Simulation summary

V_O defect in amorphous InGaZnO4, 168-atom sample no. 6, Fermi level at the conduction band minimum, against ½O2
functional: DFT-HSE06
remark: a learned potential made the glass; not checked against measurements
ΔEf(min) + ΔEm(long-range) for charge state +2: 3.63 eV